DFT results

## CuInSeS [Cc]
r²SCAN with HSE06 band edges results
p type limit above valence band: -0.13 eV
n type limit below conduction band: -0.24 eV

## Th7Os3 [No. 186], single Os ↔ Th site swap, charge: 0
r2SCAN meta-GGA results
remark: ends as another defect, in which an exchanged atom lies far from the site that it was given
energy to exchange two nearby atoms: 4.06 eV

## CsSb(PO4)2 [No. 147], point defect Si_{Sb}, in the growth that favours it most
r²SCAN with HSE06 band edges results
remark: further charges may be stable
formation energy with Fermi level at valence band top (charge 0): 1.18 eV
formation energy with Fermi level at valence band top (charge -1): 3.45 eV

## stibnite Sb2S3 [Pnma], interstitial H
r²SCAN+rVV10 with HSE06 band edges results
transition level above valence band (+1/-1): 1.27 eV
transition level below conduction band (+1/-1): 0.56 eV

## (100)-oriented RbTaV2O8 surface [No. 62], outermost layer O, subsurface 2 O
r2SCAN meta-GGA results
outer atoms move out from slab middle (O): -0.13 Å

## Nb6MoMn [I4/mmm], (101) surface, ending in half a plane of Nb over Mn and, on the other side, ending in half a plane of Nb over Nb, Nb and Mo
r2SCAN meta-GGA results
mean surface energy: 2.53 J/m²
mean tensile surface stress averaged over directions: 2.1 N/m

## CuGa(S0.625Se0.375)2 [No. 122], random solid solution
r2SCAN meta-GGA results
mean nearest neighbour distances (Cu–S): 2.29 Å
mean nearest neighbour distances (Cu–Se): 2.42 Å
mean nearest neighbour distances (Ga–S): 2.31 Å
mean nearest neighbour distances (Ga–Se): 2.41 Å

## ZrS [No. 129], point defect v_{Zr}^{0}, Zr-rich
r2SCAN meta-GGA results
unrelaxed formation energy: 0.77 eV
change of net moment: 0.0 μB

## (110)-oriented LiLa4CuO8 surface [No. 65], outermost layer a half-occupied layer of Li, subsurface La
r2SCAN meta-GGA results
surface energy: 0.98 J/m2

## Y3AlO6 [No. 36], point defect H_{i}, in the growth that favours it most
r²SCAN with HSE06 band edges results
formation energy with Fermi level at valence band top (charge +1): -1.66 eV
formation energy with Fermi level at valence band top (charge -1): 5.27 eV

## InGaZnO4 [No. 10], Zn_{Ga}–Sn_{Ga} pair, an ordered alloy
PBE0 results
transition level above valence band (+1/0): 0.56 eV

## (001)-oriented SrRuIrAs2 surface [No. 119], outermost layer a half-occupied layer of Sr, subsurface As
r2SCAN meta-GGA results
surface energy: 0.68 J/m2

## wadsleyite (Mg2SiO4) [Imma], (001) surface, ending in half a plane of Mg4O4 over 2 O
r2SCAN meta-GGA results
surface energy: 1.53 J/m2

## ZrSiO4 [I41/amd], Al on Si's site next to La on Zr's site
HSE06 hybrid DFT results
remark: shallow levels aren't counted
lowest stable charge: -2 e

## wurtzite GaN [P63mc], Fe on Ga's site next to interstitial Li
HSE06 hybrid DFT results
net spin moment (charge +1): 5 μB
net spin moment (charge 0): 4 μB

## Ag2GaBO4 [I-4], Si on Ga's site, in equilibrium with the phases into which the crystal would decompose
r²SCAN with HSE06 band edges results
formation energy with Fermi level in mid gap: 0.12 eV